First-principles data

We ran ωB97X-D3(BJ) on the transition state of the gas-phase protolysis Ta(N(CH3)2)5 + CH3OH → Ta(N(CH3)2)4(CH3O) + HN(CH3)2 (singlet path) and found that its H-N distance (forming bond) is 1.42 Å and its Mayer bond order of the incipient H···N bond is 0.29.